Simulation summary

Q: What does optB88-vdW//rev-vdW-DF2 give for the loss of one H atom from adsorbed AlHCl to the Ni(111) surface, leaving AlCl* and H* (remark: the same calculation in rev-vdW-DF2 missed its lab check; the saddle is mainly another motion than the bond's breaking)?
A: The activation barrier from the adsorbed reactant is 0.21 eV.

Q: What does r2SCAN+rVV10//rev-vdW-DF2 give for the reaction CHC* → C2* + H* on Mo/N-terminated β-Mo2N(001) (remark: the same calculation in rev-vdW-DF2 missed its lab check)?
A: The activation barrier from the adsorbed reactant is 1.01 eV.

Task: estimate the RPBE//rev-vdW-DF2 result for the bond-breaking step H₂O* → OH* + H* on fluorine-precovered molybdenum (110), 10.7 F nm⁻² (1.12 nm² of surface per periodic cell) (remark: the layer has a lower arrangement that the search missed; the barrier may be too high, as the path starts above the reactants' lowest state).
Answer: activation barrier from the adsorbed reactant 1.02 eV, reverse activation barrier from the separately adsorbed products 1.89 eV and energy of the transition state less that on the clean surface, both relative to the gas 0.35 eV

Q: What does RPBE//rev-vdW-DF2 give for the loss of one F atom from adsorbed BF₂ to the Rh(111) surface, leaving BF* and F*?
A: The activation barrier from the adsorbed reactant is 1.02 eV.

Q: What does RPBE//rev-vdW-DF2 give for [Al(N(CH₃)₂)2(acac)](ad) → [Al(N(CH₃)₂)(acac)](ad) + N(CH₃)₂(ad) on RhAl(110) (Al/Rh termination) (acac: acetylacetonate) (remark: the reactant is unbound in this method, so this means little; the top lies below the separated reactants or products)?
A: The activation barrier from the adsorbed reactant is -0.51 eV.

Task: estimate the r2SCAN+rVV10//rev-vdW-DF2 result for the reaction Ru(C2H5)Cp(CO)2* → RuCp(CO)2* + C2H5* on Ru(10-15) (remark: the same calculation in rev-vdW-DF2 missed its lab check).
Answer: activation barrier from the adsorbed reactant 1.11 eV and energy of the transition state relative to the gas-phase reactant -2.91 eV

Q: What does r2SCAN+rVV10//rev-vdW-DF2 give for the loss of one H atom from adsorbed CH₃CHOH to the Cu(111) surface, leaving CH₃CHO* and H* (remark: the same calculation in rev-vdW-DF2 missed its lab check)?
A: The activation barrier from the adsorbed reactant is 0.84 eV.

Task: estimate the RPBE//rev-vdW-DF2 result for the loss of one H atom from adsorbed N(CH₃)₃ to the Pt(111) surface, leaving CH₃N(CH₂)CH₃* and H*.
Answer: activation barrier from the adsorbed reactant 0.50 eV and energy of the transition state relative to the gas-phase reactant 0.34 eV

Task: estimate the r2SCAN+rVV10//rev-vdW-DF2 result for SiF₃* dissociation to SiF₂* + F* on the CoSi(100) surface exposing both Co and Si (remark: the same calculation in rev-vdW-DF2 missed its lab check; the slab's lower magnetic state isn't used).
Answer: activation barrier from the adsorbed reactant 0.69 eV

Q: What does r2SCAN+rVV10//rev-vdW-DF2 give for the reaction Co(tmeda)* → Co(CH3N(CH3)CH2CHN(CH3)CH3)* + H* on Al/Co-terminated CoAl(110) (tmeda: tetramethylethylenediamine) (remark: the same calculation in rev-vdW-DF2 missed its lab check; the energy of spin polarization is rev-vdW-DF2's; may be too high, as its change with spin is borrowed; the barrier may be too low, as DFT didn't follow the whole path; the slab's lower magnetic state isn't used)?
A: The activation barrier from the adsorbed reactant is 1.10 eV.

Q: What does rev-vdW-DF2 give for the reaction C6H6* → cyclo[CCHCHCHCHCH]* + H* on Al-terminated γ-TiAl(110) (remark: this method missed its lab check)?
A: The activation barrier from the adsorbed reactant is 1.37 eV and the energy of the transition state relative to the gas-phase reactant is 0.89 eV.

Q: What does r2SCAN+rVV10//rev-vdW-DF2 give for the reaction Cu(dmap)2* → Cu(CH3N(CH3)CH2C(CH3)O)(dmap)* + H* on Al-terminated θ-CuAl2(001) (dmap: 1-dimethylamino-2-propoxide) (remark: the same calculation in rev-vdW-DF2 missed its lab check; the barrier may be too low, as DFT didn't follow the whole path)?
A: The activation barrier from the adsorbed reactant is 1.37 eV and the energy of the transition state relative to the gas-phase reactant is -3.24 eV.

Q: What does RPBE//rev-vdW-DF2 give for the reaction Mo(CH3C(CH2)(CH3)N)((CH3)3CN)(N(CH3)2)2* → Mo((CH3)3CN)(N(CH3)2)2* + CH3C(CH2)(CH3)N* on Si-terminated hexagonal MoSi2(10-11) (remark: the saddle has no imaginary mode on a rigid slab; the barrier may be too low, as DFT didn't follow the whole path)?
A: The activation barrier from the adsorbed reactant is 0.14 eV.

Task: estimate the optB88-vdW//rev-vdW-DF2 result for the reaction Rh(CH2CHCH2)* → Rh(CH2CHCH)* + H* on Si-terminated MnP-type RhSi(011) (axes b < a < c) (remark: the same calculation in rev-vdW-DF2 missed its lab check; the barrier may be too low, as DFT didn't follow the whole path).
Answer: activation barrier from the adsorbed reactant 1.22 eV

Q: What does optB88-vdW//rev-vdW-DF2 give for SiFN(CH₃)₂(a) → N(CH₃)₂(a) + SiF(a) at the Si-terminated NbSi₂(101̄2) surface (remark: the same calculation in rev-vdW-DF2 missed its lab check; the barrier may be too low, as DFT didn't follow the whole path)?
A: The activation barrier from the adsorbed reactant is 0.34 eV.

Task: estimate the RPBE//rev-vdW-DF2 result for the loss of one O atom from adsorbed CH₃C(O)O to the Ir(111) surface, leaving CH₃CO* and O*.
Answer: activation barrier from the adsorbed reactant 1.67 eV